Calculated properties

LAK on r2SCAN geometries predicts that an O atom (bonded to 1 Ga and 2 Zn at 1.86 to 1.99 Å) in a-InGaZnO4 (cooling rate 270 K/ps) (quenched sample no. 3, free of defects) (remark: such values missed their lab check; a learned potential made the glass) has a ¹⁷O QCC (C_Q) of 4.54 MHz.